SnGeO4 (space group C2/m), (001) surface, 22.3 Å film
functional: r2SCAN+D3(BJ)
electron affinity: 5.63 eV

Ni2Si (space group P-62m), As substituting for Si (11-fold site), 1 in 9
functional: PBEsol+DMFT
largest lasting moment of a d shell in the paramagnet: 0.031 μB
largest instantaneous moment of a d shell: 0.976 μB